Simulation summary

## aluminum nitride (AlN) [F-43m, cubic], P = 12 GPa
LAK results
remark: doubtful
directional harmonic mean hole mass ⟨1/m_h*⟩⁻¹: 0.736 m_0

## Ge2In2S5 [P-3m1, trigonal]
r²SCAN+rVV10 results
directional harmonic mean hole mass ⟨1/m_h*⟩⁻¹: 0.636 m_0

## CuAlSTe [I212121, orthorhombic]
WC results
directional harmonic mean hole mass ⟨1/m_h*⟩⁻¹: 0.336 m_0

## γ-magnesium orthogermanate, P = 7.5 GPa
DFT-PBEsol results
remark: doubtful
directional harmonic mean hole mass ⟨1/m_h*⟩⁻¹: 0.902 m_0

## WMoSSe3 [Pm, monoclinic], under uniaxial strain of +1.6% in the [010] direction
GFN1-xTB (tight binding) results
remark: doubtful: it relaxed to a cell whose proportions differ from the given one's by over 8%
directional harmonic mean hole mass ⟨1/m_h*⟩⁻¹: 1.036 m_0
strain energy: 2.220 meV per atom
applied uniaxial stress (σ > 0 for tension): 2.318 GPa

## HgGaF5 [Immm]
HLE17 results
directional harmonic mean hole mass ⟨1/m_h*⟩⁻¹: 1.833 m_0

## zirconium dioxide (ZrO2) [Pnma, orthorhombic]
r²SCAN+rVV10 results
remark: doubtful
directional harmonic mean hole mass ⟨1/m_h*⟩⁻¹: 3.493 m_0

## C2H14F4O5SZr [P-1, triclinic]
HSE06+D3(BJ) results
remark: doubtful
directional harmonic mean hole mass ⟨1/m_h*⟩⁻¹: 8.433 m_0

## barium stannate (BaSnO3) [P21/m, monoclinic]
DFT-r2SCAN results
remark: doubtful
directional harmonic mean hole mass ⟨1/m_h*⟩⁻¹: 3.130 m_0

## BeO [P42/mnm], +2% biaxial strain in the (100) plane
mBEEF results
directional harmonic mean hole mass ⟨1/m_h*⟩⁻¹: 2.566 m_0
median photon energy of the optical transitions: 15.21 eV
strain energy: 7.525 meV per atom
half-trace of the in-plane stress tensor (compression negative): 8.712 GPa

## Sr2SeTe [P4/nmm, tetragonal]
DFT (LDA) results
directional harmonic mean hole mass ⟨1/m_h*⟩⁻¹: 0.520 m_0

## ScOF [Pmmn]
GLLB-SC results
remark: doubtful
directional harmonic mean hole mass ⟨1/m_h*⟩⁻¹: 1.642 m_0